Simulation summary

B2GP-PLYP-D3(BJ)//ωB97X-D3(BJ) run on gaseous TaCl3(OMe)⁻, singlet, anion of: trichloro(methoxo)tantalum finished: ΔE_elec(triplet − singlet) = 0.22 eV
PBE0-D3(BJ)//ωB97X-D3(BJ) run on gaseous TaEtCl3, name: trichloro(ethyl)tantalum (remark: not checked against measurements; a ground state's spin is unsure) finished: adiabatic EA = 1.34 eV, vertical detachment energy of the anion = 1.78 eV
r²SCAN run on amorphous 1:1:4 indium-gallium-zinc oxide, O atom (bonded to 3 In and 1 Zn; 3.19 Å from the defect) at an O vacancy holding one H (charge +1; as H on metal; the missing O was bonded to 1 In and 2 Zn; nearest metals Zn at 1.8 Å, In at 2.0 Å, Zn at 3.0 Å, Zn at 3.1 Å and Ga at 3.1 Å) (remark: not checked against measurements; a learned potential made the glass; without the cell's charged background, about 0.2 eV higher per unit of positive charge; with the core hole its sign may differ) finished: O 1s binding energy shift without final-state effects, relative to the O average in the defect-free film = 0.33 eV, O 1s binding energy shift without final-state effects, relative to the same atom in the absence of the defect = 0.26 eV
RPBE//rev-vdW-DF2 run on dissociation of adsorbed MoO(C2H5)F3 into adsorbed MoO(C2H4)F3 and H on Mo(110) finished: forward barrier E_a,fwd, referenced to the adsorbed reactant = 0.80 eV
r²SCAN run on amorphous In-Ga oxide (In:Ga = 1:1), O atom (bonded to 3 In and 1 Ga; 2.96 Å from the defect) at interstitial H (charge +1; as a hydroxyl; nearest metals In at 2.7 Å, In at 2.7 Å, In at 2.9 Å, Ga at 2.9 Å and In at 3.0 Å) (remark: such values missed their lab check; a learned potential made the glass) finished: ¹⁷O NMR quadrupolar coupling parameter C_Q = 1.42 MHz, quadrupolar asymmetry parameter η_Q = 0.60
HSE06 ΔSCF run on ZrO2/SiO2/Si(001), Zr atom (bonded to 5 O at 1.96 to 2.19 Å; 0.7 Å into the amorphous SiO2 from the SiO2/ZrO2 interface nearest the channel's upper face) in a stack (remark: atoms' shifts narrowly missed their lab check; one small model of the interface; a final state kept from drawing electrons into an empty level; includes this model's interface dipole) finished: ΔBE(Zr 3d) vs. the amorphous ZrO2 interior mean = 0.68 eV
rev-vdW-DF2 run on 6-atom Cu cluster adsorbed on Cl-passivated Si(100)-2×1, one Cl bonded to every dimer atom, lowest form found, unreacted with the surface (remark: the same calculation in r2SCAN+rVV10 missed its lab check; an atom lies within the surface; a larger cell may hold a lower, longer shape; rests on an intact structure that is metastable against reacting with the surface) finished: per-atom dissociation energy of the supported cluster into isolated adatoms = 0.67 eV, single-atom removal energy, referenced to an isolated adatom on the surface = 0.63 eV, E_f/atom, referenced to the bulk metal = 1.17 eV, E_b = (E_slab + n E_atom − E_cluster/slab)/n = 2.42 eV, energy cost of dividing into two surface-bound clusters with 4 and 2 atoms = 0.70 eV, energy cost of dividing into two surface-bound clusters with 3 and 3 atoms = 0.73 eV
LAK on r2SCAN geometries run on ZnO (P63mc) with Nb on 6.25% of the Zn sites (2.6×10²¹ cm⁻³), periodic array of neutral dopants, at the undoped r2SCAN lattice, no spin-orbit coupling (remark: not checked against measurements) finished: Fermi energy measured from the bottom of the conduction band for rigid filling of the undoped host bands with as many electrons = 1.737 eV, density of states at E_F with the host bands unperturbed and E_F shifted to give the same electron concentration = 3.3e+21 per eV per cm³
ωB97M-V//ωB97X-D3(BJ) run on the gas-phase dissociation BMeI⁺ → BI + CH3⁺ (remark: not checked against measurements) finished: E_diss at 0 K = 6.30 eV
r2SCAN + Boltzmann transport with a constant mean free path run on high-temperature Ir2LaSi2, r2SCAN structure (remark: this method missed its lab check; so anisotropic that a polycrystal's value can lie far from the mean) finished: weak-field ordinary Hall coefficient at 295 K with the magnetic field along the a axis = 3.51 ×10⁻¹⁰ m³/C, low-field ordinary Hall coefficient R_H at 295 K for B ∥ c = 0.626 ×10⁻¹⁰ m³/C, orientationally averaged weak-field ordinary Hall coefficient at 295 K = 2.55 ×10⁻¹⁰ m³/C
LAK on r2SCAN geometries run on glassy In2O3, In atom (bonded to 6 O at 2.08 to 2.50 Å), defect-free, quenched sample 1 (remark: such values missed their lab check, which had only other elements; a learned potential made the glass) finished: ¹¹⁵In NMR quadrupolar coupling parameter C_Q = 198 MHz
r2SCAN ΔSCF on r2SCAN+rVV10 geometries run on pristine (0001) facet of β-phase Si3N4, surface Si atom (bonded to 3 N, and to F of the adsorbate; 0.2 Å below the adsorbate-free surface's top heavy atom) beside reacted HF (split into F (on Si) and H (on N)), coverage 0.67 per nm² (remark: its lab check passed, but had no case like this; the surface is metastable, as it has a lower form; other products may be lower) finished: binding energy E_b of the silicon 2p3/2 level with respect to the vacuum level of the surface without adsorbates (calibrated to one measured line) = 107.81 eV, Si 2p3/2 CLS relative to the substrate component = 1.00 eV, Si 2p3/2 XPS shift due to initial-state effects, measured from the substrate's own peak = 0.56 eV, final-state contribution to the Si 2p3/2 core-level shift relative to the substrate peak = 0.44 eV
DFT-LDA run on Ti-substituted Pca2₁ Hf0.5Zr0.5O2, 6.25% of cation sites, (111) film at +1% biaxial strain, one quasi-random Hf15Zr15Ti2O64 cell, single domain, axis 1 the long one and 3 along the polarization as counted from fluorite (remark: not checked against measurements) finished: stress-form piezoelectric constant (e33) = -1.83 C m⁻², stress-form piezoelectric constant (e31) = -2.28 C m⁻², stress-form piezoelectric constant (e32) = -1.97 C m⁻², stress-form piezoelectric constant (e15) = -0.41 C m⁻², stress-form piezoelectric constant (e24) = 0.74 C m⁻²
RPBE//r2SCAN+rVV10 run on defective α-AlF3(01-12) surface with one AlF3 added as an ad-unit, ligand transfer F* + AlCl(CH3)2 → CH3* + AlFCl(CH3), which hands CH3 to the added Al atom (originally bonded to 5 F), 1.92 nm² cell (remark: not checked against measurements) finished: adsorption energy of the reactant in the initial state, negative when bound = -1.02 eV, ΔE_r from isolated reactants to desorbed products = -0.19 eV, reaction energy before product desorption, relative to the separated reactants = -0.04 eV, E_des(product) = -0.15 eV
r2SCAN+rVV10 run on amorphous SiBCN containing 8 atomic percent hydrogen (modeled as Si28B24N54C8H10), one NH3 molecule, at one cell's lowest site, centred 1.88 Å from the nearest atom of the undisturbed glass, closest contact N to B 1.57 Å (remark: not checked against measurements; the glass is a bond-switching model; for the intact gas, which may also react with the glass) finished: energy of solution from the gas phase (negative if energetically favourable) = -1.22 eV, zero-point energy correction to the solution energy = 0.18 eV
rev-vdW-DF2//r2SCAN+rVV10 run on clean Rh(111) slab, etch step CHF3(g) → CHF2 (on 1 Rh) + F (on 1 Rh) (CHF3 breaking its C-F bond), 0.99 nm² cell (remark: not checked against measurements; its electronic state is in doubt; r2SCAN+rVV10's magnetism here may be an artefact) finished: adsorption energy of the reactant in the initial state, negative when bound = -0.16 eV, reaction energy from the separated reactants to the product = -0.11 eV